DFT results

Si7C4Ge3 [R3], neutral Si vacancy (next to 1 C), 42-atom cell, from the pure elements by revTPSS (remark: doubtful: it includes the strain energy of another functional's geometry) => defect formation energy 1.90 eV
W3MoSe7Te [Pm], neutral Te-on-Se antisite (site 4 of 7), 24-atom cell, from the pure elements by rVV10 => defect formation energy 0.82 eV